{"compound": "clean (2×4)-reconstructed (001) surface of InP with mixed dimers", "system": "neutral S atom on P's site, 2.77 nm² supercell", "method": "rev-vdW-DF2//r2SCAN+rVV10", "remark": "r2SCAN+rVV10 missed its lab check; includes a rearrangement of the surface", "segregation energy from the seventh atomic layer to the fifth atomic layer (negative if favourable) [eV]": -0.15}